Sm2LuAu3Sb4 (space group I-42d) / r²SCAN / bulk modulus: 86 GPa
monoclinic As2NaSi5 (space group C2/m) / r²SCAN / magnetic moment: 0.00 μB per atom
tetragonal GeNdRu (space group P4/nmm) / r²SCAN / volume: 21.2 Å³ per atom
cubic N8NbTi7 (space group Fm-3m), dilute O impurity / r²SCAN / heat of solution of O on N's site: -3.90 eV / heat of solution of O on N's site at saturation: 0.27 eV / change of volume by one atom of O on N's site: 1.0 Å³